r²SCAN+rVV10 gives CsAgPSe3 in P2_1/c, No. 14 an average QTAIM charge of Cs of 0.81 e, an average QTAIM charge of Ag of 0.25 e, an average QTAIM charge of P of 0.43 e and an average QTAIM charge of Se of -0.50 e.
r2SCAN meta-GGA gives Th3HgC in Pm-3m, No. 221 a plasma energy ħω_p of 4.44 eV, a Fermi velocity vF (rms) of 5.51 ×10⁵ m/s and an electrical resistivity times electron MFP of 14.0 ×10⁻¹⁶ Ω m².